Q: What does r²SCAN give for a self-trapped-hole peroxide center with net charge +2 in amorphous In-Zn mixed oxide ([In]:[Zn] = 2:1) (on atoms near (within a few Å of) an O site of the highest valence state, which started with Zn bonds of 1.89, 1.90, 1.94 and 2.02 Å) (remark: a learned potential made the glass; not checked against measurements, and a related check on crystals missed; a single hole may be bound too weakly; one site in one model; includes a lasting rearrangement of the glass; a lower form of another sort isn't counted; the holes would rather be in the valence band)?
A: The effective electron–electron correlation energy U is -0.79 eV.

Q: What does r²SCAN give for interstitial O in a-InGaZnO<sub>4</sub> at a reduced density of 4.75 g/cm³ (at a site where it rests at charge 0 as a peroxide ion, with O bonded to Ga at 1.90 Å, In at 2.28 Å, and O bonded to Zn at 2.15 Å, In at 2.25 Å, In at 2.26 Å) (remark: a learned potential made the glass; not checked against measurements, and a related check on crystals missed; a single hole may be bound too weakly; one site in one model; includes a lasting rearrangement of the glass)?
A: The effective electron–electron correlation energy U is -0.33 eV.

Q: What does r²SCAN give for C on Si's site near the interface of nitrided SiO2 on 4H-SiC(11-20) (distance to interface 2: 6.8 Å, within 4H-SiC, site coordination: 4 C) (remark: one site in one model; the same calculation in HSE06 missed its lab check)?
A: The Hubbard U of the defect level, U_eff, with q = 0 as the middle charge state is 4.14 eV.

Q: What does HSE06 (relaxed in HSE06) give for amorphous indium zinc oxide (1:1 In:Zn) with one O replaced by N (first shell of the O site before the defect is introduced: Zn at 1.93 Å, In at 2.11, 2.13 and 2.62 Å) (remark: a learned potential made the glass; not checked against measurements, and a related check on crystals missed; one site in one model)?
A: The effective electron–electron correlation energy U is 0.00 eV.

Task: estimate the HISS result for nitrogen substituting for oxygen in amorphous indium gallium zinc oxide (In:Ga:Zn = 2:3:1) (O site, first shell in the undefected cell: 2 Ga at 1.87, 2.04 Å + 2 In at 2.26, 2.41 Å) (remark: a learned potential made the glass; not checked against measurements, and a related check on crystals missed; a single hole may be bound too weakly; one site in one model; may include the glass's own relaxation).
Answer: effective electron–electron correlation energy U 0.22 eV

Task: estimate the r²SCAN result for an O vacancy near the interface of SiO2 on Si0.75Ge0.25(001) strained to Si (2.1 Å into the amorphous SiO2 from interface 2, at a site bonded to 2 Si) (remark: one site in one model; the same calculation in HSE06 missed its lab check).
Answer: Hubbard U of the defect level, U_eff, with q = +1 as the middle charge state -1.53 eV

Q: What does TASK give for an O vacancy near the interface of SiO2 on Si(001) (model 2) (2.5 Å into the amorphous SiO2 from interface 1, at a site bonded to 2 Si) (remark: one site in one model; the same calculation in HSE06 missed its lab check)?
A: The Hubbard U of the defect level, U_eff, with q = +1 as the middle charge state is -2.00 eV.

Q: What does HISS give for vacant O site near the boundary between non-crystalline HfO<sub>2</sub> and non-crystalline Al<sub>2</sub>O<sub>3</sub> (distance to interface 2 = 5.1 Å, in a-Al<sub>2</sub>O<sub>3</sub>, Al coordination number 3) (remark: one site in one model; not converged with the cell's size; a lower structure may be missing; the same calculation in HSE06 missed its lab check)?
A: The Hubbard U of the defect level, U_eff, with q = +1 as the middle charge state is -0.18 eV.